Computed values

Y2MnCrO6(010) surface (P2_1/c), terminated by 2 O, with Y, pattern: 2 of 2 that end so beneath by r2SCAN+U → surface energy per unit area 1.42 J/m2
BaNi9As5 (P6_3/mmc), isolated Co impurity by DFT-r2SCAN (remark: it replaces Ni; with a chemical potential of -0.41 eV for the replaced atom) → ΔH_sol (elemental solute reference) 0.05 eV
SnNb5Se8(010) surface (C2/m), SnNb5Se8-terminated, with SnNb5Se8 beneath by DFT-r2SCAN → mean in-plane tensile surface stress 0.0 N/m
ErMoO4Cl (C2/m), O self-interstitial (O_i) by r2SCAN with HSE06 band edges → number of unpaired electrons (q = +2) 0.00, number of unpaired electrons (q = +1) 1, number of unpaired electrons (q = 0) 0.00, number of unpaired electrons (q = -1) 1, number of unpaired electrons (q = -2) 0.00
K2HfH6 (P-62m), substitutional Tb on the K site (Tb_K), in equilibrium with the competing phases the host would decompose into by r2SCAN with HSE06 band edges → defect formation energy with EF halfway between the VBM and CBM 0.24 eV
ZnSe2O5 (Pbcn), (010) surface, ending in ZnO3 over 2 Se, from the bulk band edges by DFT-HSE06 → valence band maximum below the vacuum level 7.86 eV
Sr3Sc2O6(101) surface (I4/mmm), ScO-terminated, with O beneath, from the bulk band edges by DFT-r2SCAN → E_vac − E_CBM 1.43 eV
monoclinic HfO2 (P21/c), Lu on Hf's site next to N on O's site by DFT-HSE06 (remark: the host may rearrange around Lu_Hf–N_O(+5); Lu_Hf–N_O(+5) may not be converged; the host may rearrange around N_O(+6); N_O(+6) may not be converged) → complex binding energy (Fermi level at the host's own trapped hole's level, positive if bound) 0.98 eV